{"formula": "Ba2Sn3O8", "sg": "C2/m", "case": "(110) surface, 11.4 Å film", "xc": "optPBE-vdW", "electron affinity [eV]": 3.08}
{"formula": "YAlCO", "sg": "R-3m", "case": "(11-20) surface, 5.2 Å film", "xc": "HSEsol", "electron affinity [eV]": 2.63}
{"formula": "Cu2ZrS3", "sg": "P21/m", "case": "two-dimensional crystal, thickness of 3 layers", "xc": "HSE06+D3", "electron affinity [eV]": 4.50}
{"formula": "(110)-oriented LiVSi2O6 clinopyroxene surface", "sg": "C2/c", "case": "d_slab = 12.5 Å", "xc": "HSE", "electron affinity [eV]": 3.68}
{"formula": "(0001)-oriented Li2ZnSi surface", "sg": "P63/mmc", "case": "d_slab = 4.1 Å", "xc": "DFT-LDA", "electron affinity [eV]": 1.60}
{"formula": "(100)-oriented AlTiTaO6 surface", "sg": "P42nm", "case": "d_slab = 4.6 Å", "xc": "r²SCAN", "electron affinity [eV]": 4.62}
{"formula": "Cd2OS", "sg": "I-42d", "case": "(110) surface, 7.7 Å film", "xc": "r²SCAN", "electron affinity [eV]": 4.66}
{"formula": "(11-20)-oriented MgCd2STe2 surface", "sg": "P3m1", "case": "d_slab = 8.8 Å", "xc": "HSEsol", "electron affinity [eV]": 3.75}